Computed values

[r2SCAN] ZnSe (F-43m), antiphase boundary on (112), after sliding sideways from the ideal structure, mean of two inequivalent boundaries: dilatation normal to the fault plane = 0.331 Å
[r2SCAN] Si (Fd-3m), (111) intrinsic stacking fault, with 10×10²⁰ free holes per cm³: dilatation normal to the fault plane = 0.04 Å